When a threefold-coordinated Ge site (two Ge neighbors, one O neighbor) with Cl added to its dangling bond near the GeO2/Ge(001) boundary (depth in Ge = 0.8 Å, relative to interface 1) is calculated with HISS (remark: one site in one model; the site was built around H, so may be tight; a lower structure may be missing; not checked against measurements), the passivation energy relative to Cl2 molecules (negative if exothermic) with the Fermi level at Ge midgap is -1.52 eV and the HCl passivation energy E_pass with 1/2 H2 evolved (E_F = E_v + E_g/2 of Ge, exothermic if negative) is -0.50 eV. When a Si dangling bond (backed by three C) with added Cl near the interface of nitrided SiO2 on the polar faces of 4H-SiC (0.7 Å into 4H-SiC from interface 1, Si face (0001) of 4H-SiC against nitrided SiO2) is calculated with HISS (remark: one site in one model; the site was built around H, so may be tight; a lower structure may be missing; not checked against measurements), the passivation energy (negative if exothermic) relative to molecular Cl2, for E_F at the 4H-SiC mid-gap is -3.02 eV and the reaction energy for defect + HCl → passivated defect + 1/2 H2 (negative if exothermic), Fermi level at midgap of 4H-SiC is -2.00 eV.